Q: What does DFT-PBEsol give for L12 VPt3 (with the lattice vectors of VZn3)?
A: The D(E) averaged from about 0.2 eV below to about 0.2 eV above E_F is 0.937 states/eV per atom, the ⟨v_F⟩ is 2.994 10⁵ m/s, the spin polarization ratio near the Fermi energy is 70.46 % and the largest local magnetic moment (spin contribution) is 1.276 μB.
Experimentally, unstrained VPt3 (phase not stated) has an ordered moment of 1 μB (for V, 1.7 K, atomically ordered).

Q: What does DFT-r2SCAN give for B20 CoGe (P213) (at 6 GPa) (remark: without LO-TO splitting)?
A: The highest optical phonon frequency at Γ is 313 cm^-1.

Task: estimate the PET-OMat-S (machine-learned potential) result for YB3O6 (Ibam).
Answer: average volume per atom 10.0 Å3/atom

Task: estimate the DFT-PBEsol result for an isolated sheet of MoS2 (uniaxial Δa/a_0 = +1.5%, with a the shortest lattice vector).
Answer: lowest Γ-point phonon frequency excluding acoustic modes (imaginary reported as negative) 282.2 cm^-1